DFT (LDA) run on CuBC4N4 [P-43m], Cl substituting for C, 1 in 16 finished: total magnetic moment per cell = 1 μ_B, highest spin magnetic moment among all atomic sites = 0.704 μ_B
DFT-r2SCAN run on InSiO3 [No. 162] finished: median ħω of optical transitions = 9.741 eV